Calculations on cubic Cl6Cs2KRh in Fm-3m with vdW-DF-C09 yield a cell volume per atom of 28.5 Å³ per atom.